| Crystal | Space group | Case | Theory | Remark | Result |
|---|---|---|---|---|---|
| AsCa2MgP (100) | Cmc21 | 8.4 Å film | HSE06 hybrid DFT | - | calculated band gap 1.21 eV |
| gadolinium tritelluride | Cmcm | 2D sheet, 2 layers | rVV10 | - | net moment 1.75 μB/atom |
| Y-Ag-Cu compound Y3AgCu2 | P4/mmm | (110) surface plane, 7.4 Å film | N12 | - | density of states within about 0.2 eV of the Fermi level 0.938 states/eV per atom |
| copper tin phosphide (Cu2SnP2) | P-3m1 | - | DFT (PBEsol) | - | volume 16.4 Å³/atom |
| Sn8Ge4Pb3Si | Pm | - | PET-OMat-S (machine-learned potential) | - | volume 33.4 Å³/atom |
| MnNi2Al3 | - | (110) film, about 8 Å thick, with Zn for the outermost Al | DFT-LDA | - | density of states within about 0.2 eV of the Fermi level 0.651 states/eV per atom; largest spin moment on one atom 3.671 μB |
| Ca-Pd-In compound CaPd4In2 | - | film, in (100) orientation,, about 8 Å thick (on the ordered crystal's own axes), with Pb for the outermost In | DFT (PBEsol) | - | mean distance to the nearest neighbour 2.748 Å; height between the outermost atoms 6.729 Å; distance from a replaced site to the nearest atom of the rest of the film 2.770 Å |
| cadmium zinc sulfide (CdZn6S7) | C2 | neutral Cu in an interstitial position (Cu_i), 28-atom cell, from the pure elements | DFT-LDA | doubtful: it includes the strain energy of another functional's geometry | defect formation energy 2.66 eV |
| MgO2 | Pa-3 | Se substituting for O, 1 in 32 | DFT (PBEsol) | - | substitution energy 3.12 eV |
| lithium chromium sulfide (LiCrS2) | C2/m | - | DFT (PBEsol) | - | lattice constant a 5.819 Å; lattice constant b 3.442 Å; lattice constant c 5.959 Å |
| cubic double perovskite strontium aluminum tantalate | - | substitutional Mn impurity at the Ta site (Mn_Ta), 1 in 4 | MS1 | doubtful: it includes the strain energy of another functional's geometry | substitution energy 5.53 eV |
| calcium silver zinc fluoride (CaAg2ZnF8) | C2/m | (010) surface plane, 3.4 Å film | HSE06 hybrid DFT | doubtful: it includes the strain energy of another functional's geometry | surface energy 0.30 J/m2 |
| Mn2V2O7 | P-1 | neutral V vacancy, 66-atom cell, from the pure elements | r2SCAN meta-GGA | doubtful | defect formation energy 8.52 eV |
| sodium niobium selenide (Na3NbSe4) | I-43m | - | HSE06 hybrid DFT | - | volume 26.2 Å³/atom |
| Sc3Pd2Al3Si | P-62m | (10-10) surface, 6.1 Å film | r²SCAN+SOC | - | surface energy 1.63 J/m2 |
| strontium lanthanum cobalt hydride (SrLaCoH6) | F-43m | (110) surface plane, 5.1 Å film | rMS-RPBEl | - | density of states within about 0.2 eV of the Fermi level 0.246 states/eV per atom; spin polarisation near the Fermi level 99.73 %; largest spin moment on one atom 0.788 μB |
| Bi2La8Sb5Si | I-42d | far pair | HSE06 hybrid DFT | - | density of states within about 0.4 eV of the Fermi level 0.377 states/eV per atom |
| ruthenium silicide (Ru2Si) | Pnma | (010) surface plane, 8.0 Å film | BEEF-vdW | - | work function 5.00 eV |
| BaCaO2 | Pnma | (010) surface, 5.5 Å film | HSE06 hybrid DFT | - | mean distance to the nearest neighbour 2.270 Å; distance between the film's outermost nuclei 4.877 Å; shortest distance between two atoms 2.152 Å |
| mercury zinc sulfide (Hg2ZnS3) | Cmc21 | (010) surface plane, 7.0 Å film | HSEsol | - | electron affinity 4.30 eV |
| ZrPd6In | P4/mmm | - | HSE12 | - | volume 15.9 Å³/atom |
| 2H-MoSe2 | P63/mmc | Ge substituting for Mo, 1 in 8 | PBEsol+DMFT | - | largest lasting moment of a d shell in the paramagnet 0.279 μB; largest instantaneous moment of a d shell 1.786 μB |
| Ga7P4As2Sb | Cm | neutral Ga vacancy (site 2 of 7), 42-atom cell, from the pure elements | PET-OMat-S+D3(BJ) (machine-learned potential) | - | defect formation energy 3.52 eV |
| zircon-type lutetium orthovanadate | I41/amd | substitutional Nb impurity at the Lu site (Nb_Lu), 1 in 6 | r²SCAN+D3(BJ)-ATM | - | substitution energy 4.91 eV |